{"formula": "MgO", "case": "substitutional Pb on the Mg site, defect charge of +2", "xc": "DFT-HSE06", "Pb-O bond length (6 nearest O atoms) [Å]": 2.12, "harmonic lead–oxygen stretch constant for the 6 closest oxygen atoms [eV/Å²]": 9.1}